Calculated properties

At the r2SCAN-L level, a P substitutional on O (6-fold site) in orthorhombic CuLa2O4 (1-in-16 replacement) shows a density of states N(E) averaged over approximately EF ± 0.4 eV of 0.138 states/eV per atom.

At the PET-OMat-S (machine-learned potential) level, Pd2SnSe3 (space group P-3m1) shows a Hill shear modulus of 18.12 GPa, a modulus of elasticity (Hill average) of 48.80 GPa, an elastic stiffness coefficient c11 of 74.99 GPa, an elastic stiffness coefficient c12 of 44.50 GPa, an elastic stiffness coefficient c13 of 44.09 GPa and an elastic stiffness coefficient c33 of 63.83 GPa.

According to PET-OMat-S (machine-learned potential), CaSe3Sn2 (space group C2/m) has a volume of 27.7 Å³ per atom.

According to DFT-PBEsol, BaPPd (space group P-6m2) has a volume of 23.5 Å³ per atom.

At the DFT-r2SCAN level, the La2Rh(11-20) surface (space group R-3m) (6.4 Å slab) shows a mean nearest-neighbour (NN) spacing of 2.736 Å, a film thickness (nucleus to nucleus) of 4.126 Å and a shortest interatomic contact of 2.696 Å.

At the DFT-HSE06 level, Ge3Ir4La2Ti (space group P-4m2) shows a density of states N(E) averaged over approximately EF ± 0.4 eV of 0.474 states/eV per atom.

At the DFT-PBEsol level, a Be substitutional on Al (site 1 of 2) in D022 Al3Ta (6.67% Be doping) shows a density of states N(E) averaged over approximately EF ± 0.4 eV of 0.219 states/eV per atom.

According to DFT-r2SCAN, the (100) surface of Fr2VOF5 (space group I4mm) (12.7 Å film) has a computed minimum direct band gap of 3.035 eV.

According to N12-SX, the (010) surface of Al2Si2O7 (space group P21/c) (14.0 Å film) has an E_vac − E_VBM of 9.04 eV.

At the r2SCAN+rVV10 level, ordered ZrPtTe0.5SSe2.5 (space group Pm) shows a volume of 23.2 Å³ per atom.

At the DFT-PBEsol level, a neutral Sn vacancy (site 1 of 3) in Sn3Ge5SeTe7 (space group P1) (32-atom cell, from the pure elements) (remark: doubtful) shows a formation energy of 0.65 eV.

At the SevenNet-0+D3(BJ) (machine-learned potential) level, a neutral S-on-Cu antisite in Sr2Cu2SSeF2 (space group P4mm) (32-atom cell, from the pure elements) shows a formation energy of 0.85 eV.

According to DFT-r2SCAN, Ti substituting for Sc (next to 4 Pt and 4 Rh) in Sc3Rh2Pt (space group P4/mmm) (16.7% Ti) has a density of states N(E) averaged over approximately EF ± 0.4 eV of 0.674 states/eV per atom.

At the MACE-MPA-0 (machine-learned potential) level, ordered Hg0.5Zn0.5S (space group Cm) shows a formation enthalpy of -0.46 eV per atom.

At the DFT-r2SCAN level, La3P2S4Y3 (space group Cm) shows a computed VBM–CBM gap of 0.00 eV.

According to bond-order (force field), ordered Zn0.375Cd0.625Te (space group P1) (remark: doubtful: it relaxed to a cell whose proportions differ from the given one's by over 8%) has a K0 of 27 GPa.